First-principles data

According to r2SCAN+rVV10//rev-vdW-DF2, the surface reaction Ir(CH2CHCH2)2_ads → Ir(CH2CHCH2)_ads + CH2CHCH2_ads over Ir(211) (remark: the same calculation in rev-vdW-DF2 missed its lab check) has an E_a from the adsorbed reactant of 0.17 eV.
At the optB88-vdW//rev-vdW-DF2 level, the reaction Ni(Cp)* → Ni(cyclo[CCHCHCHCH])* + H* on Ni/Si-terminated NiSi(010) (axes b < a < c) (remark: the same calculation in rev-vdW-DF2 missed its lab check) shows an E_a from the adsorbed reactant of 1.40 eV.
According to optB88-vdW//rev-vdW-DF2, the surface reaction CH3C(CH)CH_ads → CH3CCH_ads + CH_ads at the Al/Ni-terminated (110) surface of NiAl (remark: the same calculation in rev-vdW-DF2 missed its lab check) has an E_a from the adsorbed reactant of 1.08 eV.
According to r2SCAN+rVV10//rev-vdW-DF2, ring ligand detachment from adsorbed Co(cyclo[C(CHCH3)CHCHCHCH]) to form Co* and cyclo[C(CHCH3)CHCHCHCH]* on the mixed Al–Co termination of CoAl(110) (remark: the same calculation in rev-vdW-DF2 missed its lab check; the energy of spin polarization is rev-vdW-DF2's; the program warned about an electronic state; may be too high, as its change with spin is borrowed; the barrier may be far too high, as the path may not begin at the reactant's lowest pose; the slab's lower magnetic state isn't used) has an E_a from the adsorbed reactant of 1.25 eV.
At the optB88-vdW//rev-vdW-DF2 level, the reaction Al(CH3)2(Cp)* → Al(CH3)2* + (Cp)* on Al-terminated θ-CuAl2(001) (remark: the same calculation in rev-vdW-DF2 missed its lab check; DFT didn't follow the whole path) shows an E_a from the adsorbed reactant of 0.09 eV and a saddle-point energy with respect to the gaseous reactant of -0.92 eV.
According to RPBE//rev-vdW-DF2, the reaction Mo(CH2CHCH2)Cp(CO)* → Mo(CH2CHCH2)(CO)* + (Cp)* on Mo(321) (remark: the saddle is mainly another motion than the bond's breaking) has an E_a from the adsorbed reactant of 0.16 eV.
At the optB88-vdW//rev-vdW-DF2 level, the formation of Mo(CO)2* and N* from MoN(CO)2* on the Mo/N-terminated β-Mo2N(001) slab (remark: the same calculation in rev-vdW-DF2 missed its lab check; the barrier may be far too high, as the path may not begin at the reactant's lowest pose) shows an E_a from the adsorbed reactant of 0.81 eV.
According to r2SCAN+rVV10//rev-vdW-DF2, Ta(NH)Br4* → Ta(NH)Br3* + Br* on the N-terminated ε-TaN(10-11) surface (remark: the same calculation in rev-vdW-DF2 missed its lab check) has an E_a from the adsorbed reactant of 0.04 eV.
At the r2SCAN+rVV10//rev-vdW-DF2 level, SiH2CH3_ads → SiHCH3_ads + H_ads on silicon-terminated tetragonal WSi2(112) (remark: the same calculation in rev-vdW-DF2 missed its lab check; the saddle has no imaginary mode on a rigid slab) shows an E_a from the adsorbed reactant of 0.14 eV.
At the r2SCAN+rVV10//rev-vdW-DF2 level, the reaction CCCC* → CCC* + C* on Ru(10-15) (remark: the same calculation in rev-vdW-DF2 missed its lab check) shows an E_a from the adsorbed reactant of 1.08 eV.
According to RPBE//rev-vdW-DF2, the dissociation of adsorbed CH3CH(CH3)NCHCNC(CH2)CH3 into adsorbed CH3CH(CH3)NCHC and CH3C(CH2)N on the Si-terminated NiSi2(111) surface has an E_a from the adsorbed reactant of 1.05 eV.
According to optB88-vdW//rev-vdW-DF2, the reaction Rh(Me-amd)(CO)2* → Rh(CH3NC(CH3)NCH2)(CO)2* + H* on Rh(111) (Me-amd: N,N'-dimethylacetamidinate) (remark: the same calculation in rev-vdW-DF2 missed its lab check) has an E_a from the adsorbed reactant of 0.71 eV and a saddle-point energy with respect to the gaseous reactant of -2.80 eV.
At the rev-vdW-DF2 level, the reaction Hdmap* → dmap* + H* on Ni(111) (Hdmap: 1-dimethylamino-2-propanol, dmap: 1-dimethylamino-2-propoxide) (remark: this method missed its lab check) shows an E_a from the adsorbed reactant of 0.64 eV and a saddle-point energy with respect to the gaseous reactant of -0.45 eV.
According to rev-vdW-DF2, the splitting of adsorbed C2H6 into adsorbed C2H5 and one hydrogen adatom on the silicon-terminated (10-11) plane of hexagonal MoSi2 (remark: this method missed its lab check) has an E_a from the adsorbed reactant of 1.40 eV and a saddle-point energy with respect to the gaseous reactant of 1.15 eV.
At the optB88-vdW//rev-vdW-DF2 level, the elementary step Al(CH3CH(CH2)CH3)3Cl* → Al(CH3CH(CH2)CH3)3* + Cl* over the Al–Ir-terminated (110) surface of IrAl (remark: the same calculation in rev-vdW-DF2 missed its lab check; a bond is so stretched that an adsorbate may be little more than its pieces; the barrier may be far too high, as the path may not begin at the reactant's lowest pose; only an estimate, as no saddle converged) shows an E_a from the adsorbed reactant of 0.74 eV.
At the optB88-vdW//rev-vdW-DF2 level, surface decomposition of Al(CH3)3F* to Al(CH3)3* + F* on the Al termination of RuAl(100) (remark: the same calculation in rev-vdW-DF2 missed its lab check) shows an E_a from the adsorbed reactant of 0.41 eV.